First-principles data

Task: estimate the a mean-field microkinetic model on RPBE//rev-vdW-DF2 (worse than guessing on published processes) result for thermal ALD of Ir on Ir(111) from IrCl3, then SiH(CH3)3 (doses: 10 Pa for 2 s then 100 Pa for 10 s, with 5 s purges) (remark: this model missed its lab check; no growth of Ir, with solid C favoured; that may be false, as this functional puts deposition too far uphill; not yet steady).
Answer: net Ir growth per cycle (200 °C) 0.038 atoms/nm², net Ir growth per cycle (300 °C) 0.052 atoms/nm² and net Ir growth per cycle (400 °C) 0.00 atoms/nm²

Task: estimate the a mean-field microkinetic model on rev-vdW-DF2 (worse than guessing on published processes) result for the CpIr(CO)2–purge–SiH3Cl–purge sequence for thermal ALD of IrSi on the Si-terminated IrSi(011) substrate (lattice constants b < a < c) (doses: 10 Pa for 2 s then 100 Pa for 10 s, with 5 s purges) (remark: this model missed its lab check; growth from the precursor alone may be false; the precursor already loosens a ligand as it lands; the model has no sink for the precursor's carbon, so any that stays limits growth; some by-products' volatility is assumed; self-limited growth, off the film's composition, with solid C favoured).
Answer: net Ir growth per cycle (300 °C) 1.7 atoms/nm² and net Si growth per cycle (300 °C) 2.9 atoms/nm²